TiTaSi4 (P21/m), +1% biaxial strain in the (001) plane, other dimensions held by PET-OMAD-S (machine-learned potential) → energy relative to the unstrained cell 2.868 meV/atom, mean in-plane stress, positive in tension 3.163 GPa
PbZrO$_3$ (lead zirconium oxide) (P4mm), -1.5% (001) biaxial strain by DFT-PBE → theoretical smallest direct gap 2.843 eV
L12 ThRh$_3$ by SevenNet-0 (machine-learned potential) → bulk modulus 167 GPa
ThIr5 (P6/mmm) by DFT-PBEsol → density of states within about 0.2 eV of the Fermi level 1.080 states/eV per atom
MoGeNi (I4mm) by DFT-PBEsol → formation energy -0.03 eV per atom
YScAlN$_3$ (yttrium scandium aluminum nitride) (Amm2) by MACE-MPA-0 (machine-learned potential) → volume 12.2 Å³ per atom
fluorite PbF$_2$ by DFT (LDA) → static dielectric constant 23.0; vs measured: static permittivity = 29.3 (cubic)
α-MnSO$_4$, AFM, alternating (001) planes by mBJ → magnetic moment 0.00 μB per atom
Re$_3$Mn$_3$In$_2$C$_2$ (rhenium manganese indium carbide) (P4mm), +1% (110) biaxial strain by DFT-PBEsol (remark: not the ground state) → volume 13.2 Å³ per atom
Y2Fe15Al2 (R-3m) by DFT-PBE → largest spin moment on one atom 2.180 μB
Cr$_7$Ru$_6$C$_8$ (chromium ruthenium carbide) (P6/m) by DFT-PBE → formation energy 0.34 eV per atom
TaWMo$_3$P$_5$ (tantalum tungsten molybdenum phosphide) (P3m1) by DFT-PBEsol → lattice constant a 3.218 Å, lattice constant c 16.04 Å, density 9.319 g/cm³, mean distance to the nearest neighbour 2.448 Å
ordered Cs$_{0.5}$K$_{0.5}$Au (P4/mmm) by DFT-PBE → volume 36.6 Å³ per atom
β-LiAl (Fd$\bar{3}$m), -1.5% (001) biaxial strain by SevenNet-l3i5 (machine-learned potential) → energy relative to the unstrained cell 1.225 meV/atom, mean in-plane stress, positive in tension -0.813 GPa
Sc$_4$COCl$_4$, free-standing 2D crystal, in-plane strain: +3%, biaxial by DFT-PBE → work function 4.30 eV
ScInN2 (R-3m), +3% biaxial strain in the (11-20) plane by DFT-PBEsol (remark: doubtful) → energy relative to the unstrained cell 26.02 meV/atom
Zr$_2$Si (zirconium silicide) (R$\bar{3}$m) by DFT-PBE → density 5.360 g/cm³, mean distance to the nearest neighbour 2.629 Å, lattice constant a 3.779 Å, lattice constant c 15.82 Å, mean distance from the Zr site to its 3 nearest neighbours 2.629 Å; vs measured: Zr2Si (C16, I4/mcm): density = 6 g/cm³
TiNi$_4$Al intermetallic (F$\bar{4}$3m), -2.4% (001) biaxial strain by LAK → density of states within about 0.2 eV of the Fermi level 0.704 states/eV per atom
ordered SbAsSe$_{1.5}$Te$_{1.5}$ (Pm) by PBE+D3(BJ) → lattice constant a 11.42 Å, lattice constant b 3.987 Å, lattice constant c 12.11 Å, density 6.102 g/cm³, mean distance to the nearest neighbour 2.677 Å, β of the conventional cell 90.81 °
NbVN$_2$ (niobium vanadium nitride) (Pmm2), under uniaxial strain of -1.5% in the [100] direction, other dimensions fixed by DFT-PBEsol → density of states within about 0.4 eV of the Fermi level 0.183 states/eV per atom, energy relative to the unstrained cell 4.323 meV/atom, uniaxial stress, positive in tension -9.552 GPa
CsCl-type RbCl, -1% (110) biaxial strain by DFT-PBE (remark: doubtful) → hole mass (harmonic mean over directions) 1.410 m_e
Sn$_4$Pb$_4$C$_5$Ge$_3$ (P3m1) by rev-vdW-DF2 → volume 21.8 Å³ per atom
Ga$_2$NP (R3m) by LAK → density of states within about 0.2 eV of the Fermi level 0.041 states/eV per atom
TlAlAs$_2$ (thallium aluminum arsenide) (P4/mmm) by DFT-PBEsol → volume 21.4 Å³ per atom
IrPtNi$_6$Si$_8$ (iridium platinum nickel silicide) (Pm), +1.2% (001) biaxial strain by DFT-PBEsol → theoretical band gap 0.00 eV
Pb$_3$ZrHf$_2$O$_9$ (lead zirconium hafnium oxide) (Pm) by DFT-PBE → formation energy -2.56 eV per atom
LiAgS (lithium silver sulfide) (P4/nmm) by LDA+SOC (remark: doubtful) → hole mass (harmonic mean over directions) 0.926 m_e
Pb$_2$ZrNbO$_6$ (lead zirconium niobium oxide) (R3m) by DFT-PBEsol → density of states within about 0.2 eV of the Fermi level 0.391 states/eV per atom
Cu2AlGaO4 (P-3m1) by DFT (r2SCAN) → volume 10.5 Å³ per atom
tetragonal PbSnF$_4$ by DFT (LDA) → volume 14.9 Å³ per atom
Cd$_3$Se$_4$ (cadmium selenide) (C2/m) by MACE-MPA-0 (machine-learned potential) (remark: without LO-TO splitting) → highest zone-center phonon 248 cm⁻¹
HfW2VO8 (P2/m), on the lattice of HfW2NbO8 by AM05 → theoretical band gap 0.00 eV